Calculated properties

formula & space group & case & theory & result & measured \\
\hline
BiTaTe4 & R-3m, rhombohedral & - & GGA-PBEsol & electronic density of states near the Fermi level (within about 0.2 eV) 0.662 states/eV per atom & - \\
Al2Se3 & R3 & +1.5% biaxial strain in the (0001) plane & PBE0@PBE & calculated smallest direct gap 2.610 eV & unstrained Al2Se3 (defect wurtzite, P63mc): band gap = 3.1 eV (300 K) \\
ordered W0.5Mo0.5O3 & Imma, orthorhombic & +0.5% biaxial strain parallel to (100) & r²SCAN & mean atomic volume 14.2 A^3/atom & - \\
Al2NP & R3m, rhombohedral & ε_[0001] = -2.25%, uniaxial & PET-OMat-S+D3(BJ) (machine-learned potential) & mean atomic volume 14.7 A^3/atom & - \\